{"formula": "D022 VAl3", "xc": "DFT (LDA)", "remark": "doubtful: the average over energy may be far from the value at the Fermi level itself, and can even change the other way", "density of electronic states g(E) within roughly 0.4 eV on either side of the Fermi level [states/eV per atom]": 0.310}
{"formula": "Mo4C3Si", "sg": "Pmm2, no. 25", "case": "Si_C^{0} (site 3 of 3), cell size N_atoms = 32", "xc": "vdW-DF3-opt1", "density of electronic states g(E) within roughly 0.4 eV on either side of the Fermi level [states/eV per atom]": 0.381}
{"formula": "Ba2Ga3Si", "sg": "Fmmm, no. 69", "case": "Cu_Si, 1/4 substitution", "xc": "GAM", "density of electronic states g(E) within roughly 0.4 eV on either side of the Fermi level [states/eV per atom]": 0.662}
{"formula": "Cs2AgPbCl6", "sg": "I4/m, no. 87", "case": "S_Cl (site 1 of 2), 1/18 substitution", "xc": "DFT-PBEsol", "density of electronic states g(E) within roughly 0.4 eV on either side of the Fermi level [states/eV per atom]": 0.296}
{"formula": "La2Au4GaGe3", "sg": "C222, no. 21", "xc": "hybrid DFT (HSE06)", "density of electronic states g(E) within roughly 0.4 eV on either side of the Fermi level [states/eV per atom]": 0.292}
{"formula": "Bi2Te3-type In2Te3", "case": "Zr_In, 1/14 substitution", "xc": "r2SCAN+D3(BJ)", "density of electronic states g(E) within roughly 0.4 eV on either side of the Fermi level [states/eV per atom]": 0.241}
{"formula": "AgCu3Al2", "sg": "P3m1", "case": "neutral Ag vacancy, 54-atom cell", "xc": "DFT (LDA)", "density of electronic states g(E) within roughly 0.4 eV on either side of the Fermi level [states/eV per atom]": 0.300}
{"formula": "2H-NbSe2", "xc": "DFT (LDA)", "density of electronic states g(E) within roughly 0.4 eV on either side of the Fermi level [states/eV per atom]": 0.741}